vacancy-ordered double perovskite rubidium hexabromostannate, r2SCAN+rVV10 optimized structure
functional: HISS
calculated minimum direct band gap: 2.68 eV